{"formula": "(O2)_i in a-InGaZnO4 (3 K/ps quench)", "case": "at a site beside a void where it rests at charge 0 as a triplet O2 molecule, with O bonded to no metal, and O bonded to no metal, Fermi level at the conduction band minimum, against O2 gas", "xc": "DD-PBE0", "remark": "a learned potential made the glass; not checked against measurements, and a related check on crystals missed; without dispersion; one site in one model; includes a lasting rearrangement of the glass", "formation energy in charge state -1 [eV]": 0.34, "formation energy in charge state -2 [eV]": -0.18}